Calculated properties

At the r2SCAN on HSE06 geometries level, an osmium-for-silicon substitution in 4H-SiC (4H polytype, charge -1, spin 1/2, on the hexagonal site of Si, about Cs symmetry) shows a net spin on all the C atoms of 0.32 electrons, a net spin on all the Os atoms of 0.35 electrons and a net spin on all the Si atoms of 0.33 electrons.
According to PBEsol on HSE06 geometries, a carbon–niobium defect pair (C_O–Nb_Zr) in m-ZrO2 (charge 0, spin 1/2, on the O site with 4 Zr at a mean 2.21 Å, about C1 symmetry) (remark: this charge is never the stable one) has a net spin on all the C atoms of 0.62 electrons, a net spin on all the Nb atoms of 0.00 electrons, a net spin on all the O atoms of 0.26 electrons and a net spin on all the Zr atoms of 0.12 electrons.